r²SCAN+D4 run on BiGeTe2I (R3m, no. 160) finished: formation energy = -0.22 eV/atom
r2SCAN run on Ru2ThGe2 (I4/mmm, no. 139) finished: formation energy = -0.74 eV/atom